A substitutional silicon impurity (SiAu) in Au (gold) in Fm3̄m was studied in PBEsol + defect scattering theory, where its specific residual resistivity (dilute limit) equals 5.21 μΩ cm per at.%. Off-center C on Pd's site in PdAl in P2₁3 was studied in r²SCAN + defect scattering theory (remark: not checked against measurements), where its specific residual resistivity (dilute limit) equals 56.7 μΩ cm per at.%. Off-center C on Al's site in HfAl in Cmcm was studied in r²SCAN + defect scattering theory (remark: not checked against measurements), where its direction-averaged residual resistivity per atomic percent in the dilute limit equals 45.1 μΩ cm per at.%, its residual resistivity increase per at.% of defects along [100], dilute limit equals 16.2 μΩ cm per at.%, its residual resistivity increase per at.% of defects along [010], dilute limit equals 63.6 μΩ cm per at.% and its dilute-limit defect resistivity per at.% for current along c equals 55.4 μΩ cm per at.%. Off-center H on Al's site in Mo3Al in Pm-3n was studied in RPBE + defect scattering theory (remark: not checked against measurements), where its specific residual resistivity (dilute limit) equals 4.96 μΩ cm per at.%. Tungsten incorporated on the nickel sublattice (WNi) in Ni₂Al₃ in P3̄m1 was studied in LAK + defect scattering theory (remark: not checked against measurements), where its direction-averaged residual resistivity per atomic percent in the dilute limit equals 63.2 μΩ cm per at.%. Within PBEsol + defect scattering theory, Mg on Al's site in Al3Sc in Pm-3m (remark: not checked against measurements) is found to have a specific residual resistivity (dilute limit) of 1.80 μΩ cm per at.%. Within LAK + defect scattering theory, Ni on Si's site in Mo3Si in Pm-3n (remark: not checked against measurements) is found to have a specific residual resistivity (dilute limit) of 11.1 μΩ cm per at.%. Within r²SCAN + defect scattering theory, interstitial C in Al3Lu in Pm-3m (remark: not checked against measurements) is found to have a specific residual resistivity (dilute limit) of 14.7 μΩ cm per at.%. Off-center Cl on W's site in Al₅W in P6₃22 was studied in r²SCAN + defect scattering theory (remark: not checked against measurements; only the initial slope, as a whole at.% may add far less), where its direction-averaged residual resistivity per atomic percent in the dilute limit equals 95.9 μΩ cm per at.%, its residual resistivity increase per at.% of defects along [100], dilute limit equals 85.9 μΩ cm per at.% and its dilute-limit defect resistivity per at.% for current along c equals 116 μΩ cm per at.%. Within RPBE + defect scattering theory, a substitutional magnesium impurity (MgRu) in Ru (ruthenium) in P6₃/mmc is found to have a direction-averaged residual resistivity per atomic percent in the dilute limit of 6.75 μΩ cm per at.%. Within LAK + defect scattering theory, the silicon self-interstitial (Siᵢ) in WSi₂ (tungsten disilicide) in I4/mmm (remark: not checked against measurements; only the initial slope, as a whole at.% may add far less; may not be converged with the cell's size; another form has nearly the same energy) is found to have a direction-averaged residual resistivity per atomic percent in the dilute limit of 140 μΩ cm per at.%. Within r²SCAN + defect scattering theory, Hf on Si's site in HfSi2 in Cmcm (the 4c Si site whose nearest neighbor is Si at 2.58 Å) (remark: not checked against measurements) is found to have a direction-averaged residual resistivity per atomic percent in the dilute limit of 90.0 μΩ cm per at.%, a residual resistivity increase per at.% of defects along [100], dilute limit of 52.8 μΩ cm per at.%, a residual resistivity increase per at.% of defects along [010], dilute limit of 176 μΩ cm per at.% and a dilute-limit defect resistivity per at.% for current along c of 41.3 μΩ cm per at.%. A copper interstitial (Cuᵢ) in CoSi₂ (cobalt disilicide) in Fm3̄m was studied in LAK + defect scattering theory (remark: not checked against measurements), where its specific residual resistivity (dilute limit) equals 8.25 μΩ cm per at.%. Off-center Si on Ta's site in TaSi₂ (tantalum disilicide) in P6₂22 was studied in RPBE + defect scattering theory (remark: not checked against measurements), where its direction-averaged residual resistivity per atomic percent in the dilute limit equals 62.4 μΩ cm per at.%. S on Si's site in NiSi in Pnma was studied in RPBE + defect scattering theory (remark: not checked against measurements), where its direction-averaged residual resistivity per atomic percent in the dilute limit equals 15.8 μΩ cm per at.%. Within RPBE + defect scattering theory, Ar on Co's site in CoSi in P213 (remark: not checked against measurements; only the initial slope, as a whole at.% may add far less; may not be converged with the cell's size) is found to have a specific residual resistivity (dilute limit) of 1360 μΩ cm per at.%.